DFT results

| Crystal | Symmetry | Case | Theory | Remark | Result |
|---|---|---|---|---|---|
| NiAsO2 | P1, No. 1 | ferromagnetic | AM05 | - | density of states within about 0.4 eV of the Fermi energy 0.442 states/eV per atom; spin polarization P close to the Fermi level -36.34 %; largest local magnetic moment (spin contribution) 1.172 μB |
| Sc4C3P | R-3m, No. 166 | - | PBEsol | - | B_0 137 GPa |
| AlLi2 | Cmcm, No. 63 | - | MACE-MPA-0 (machine-learned potential) | - | formation energy per atom -0.11 eV atom⁻¹ |
| CuAg3S2 | I41/a, No. 88 | (001) in-plane biaxial strain of -0.8% | PBEsol | - | median of the energy distribution of optical transitions 3.263 eV; E_strain 0.241 meV per atom; mean in-plane normal stress in the tension-positive convention -0.200 GPa |
| ordered RhPdSb0.5As0.5 | P4mm, No. 99 | [110] axis strained uniaxially by +2% | MS-B86bl | - | density of states within about 0.2 eV of the Fermi energy 0.161 states/eV per atom |
| Mg2MnCdSeTe3 | Pm | - | EV93 | not the ground state | m_h* (harmonic average over directions) 0.521 m_e; largest local magnetic moment (spin contribution) 4.333 μB |
| Fe4CoNi15 | P4/mmm | - | r2SCAN | - | calculated band gap 0.00 eV |
| Sn2CoLa6 | P-62m, No. 189 | (0001) in-plane biaxial strain of -1.5% | AM05 | - | calculated band gap 0.00 eV |
| PdCoPt6Fe8 | P-1, No. 2 | - | r2SCAN | - | longest Pt–X distance (X = first-shell neighbor) 2.808 Å |
| ilmenite SnCdO3 | R-3, No. 148 | - | PET-MAD-S 1.6 (machine-learned potential) | - | mean atomic volume 13.0 Å³ per atom |
| Mg3Cd3S2Se4 | P3m1, No. 156 | - | r2SCAN | - | electron band mass 0.19 m_e |
| CdCuMn2 | F-43m, No. 216 | in the unit cell of Mn2CuIn | MVS | - | calculated band gap 0.00 eV |